[CuI(H₂O)₄]⁺ in aqueous solution, square pyramidal, doublet by B3LYP-D4/C-PCM with no outer waters -> Cu-I distance 2.626 angstrom, d_min(Cu–OH2) 2.012 angstrom, maximum Cu–O distance to coordinated water 2.253 angstrom